Simulation summary

PtCd4 in Im-3m; r²SCAN; ΔEf: -0.26 eV per atom
tetragonal Nb4AlB in P4/mcc, No. 124; r²SCAN; interband ε2 at 3 eV: 17; interband ε2 at 5 eV: 13
monoclinic iodosyl sulfate in C2/c, No. 15; r2SCAN+rVV10; m* of holes at 5° from the c-axis: 1.3 m_0; effective hole mass parallel to b: 1.6 m_0; mh at 5° to the (100) plane normal: 2.5 m_0
La2Ir2Ga in C2/c; r²SCAN; modulus of elasticity in shear: 25.6 GPa; elastic modulus (E): 71.0 GPa; Poisson's ratio: 0.39; D_calc: 10.9 g cm⁻³; K: 105 GPa; universal anisotropy index A^U: 0.20
Bi2NiTiO6 in P21/c; r2SCAN+U; average on-site plus induced spin moment μs per Ni: 2 Bohr magnetons
orthorhombic VRh3Pt2 in Cmmm, No. 65; r²SCAN; N(EF) with SOC: 0.86 per eV per atom; cohesive energy including spin-orbit coupling: 5.42 eV per atom
monoclinic Ba2AuSn2 in C2/m, No. 12; r²SCAN; ρλ along the worst axis: 75.7 ×10⁻¹⁶ Ω m²
triclinic C18H14N4 in P-1, No. 2; r2SCAN+rVV10 shifted to the HSE06 gap; refractive index at 589 nm for light polarized at 45° to a: 1.54; refractive index at 589 nm at 45° to the c axis: 1.88; n (λ = 589 nm, E at 43° to b): 2.41
trigonal AgMnPuO6 in P-31c, No. 163; r²SCAN; calculated minimum direct band gap: 0.34 eV; calculated E_gap with SO coupling: 0.00 eV
orthorhombic AlVF5 in Immm, No. 71; HSE06; calculated minimum direct band gap: 4.45 eV
triclinic RbMoH2Cl8 in P-1, No. 2; r2SCAN+U+rVV10; average on-site plus induced spin moment μs per Mo: 1 Bohr magnetons
V5Mo2Cr2 in P-1; r²SCAN; DOS at EF: 1.05 per eV per atom